[RPBE//r²SCAN+rVV10] N-adsorbed Rh(100) (θ = 0.9 N/nm², initially adsorbate-free surface), reaction 1/2 N2(g) → N(surface), 1.15 nm² cell (remark: r2SCAN+rVV10 missed its lab check): cumulative average reaction energy up to this coverage, starting from zero = -0.14 eV